First-principles data

Task: estimate the HSE06 result for interstitial H near the SiO2/Si(111) interface (interface 1, 0.8 Å deep in Si, 2 bonded Si neighbours when charged +1, 1 when charged -1) (remark: one site in one model; a metastable level; its depth differs with its charge; this method missed its lab check).
Answer: (0/-1) charge transition level above the Si VBM 0.79 eV, energy from the 0/-1 defect level up to the conduction band minimum of silicon 0.33 eV, thermodynamic transition level ε(0/-1) relative to the valence band maximum of amorphous SiO2 4.29 eV and energy from the 0/-1 transition level up to the amorphous SiO2 CBM 3.18 eV

Task: estimate the HISS result for oxygen vacancy near the HfO2/Si(001) interface (2.7 Å into the amorphous HfO2 from interface 1, the upper (001) face of silicon against HfO2) (remark: one site in one model; one charge is only metastable; the same calculation in HSE06 missed its lab check).
Answer: (+1/0) charge transition level above the Si VBM 1.54 eV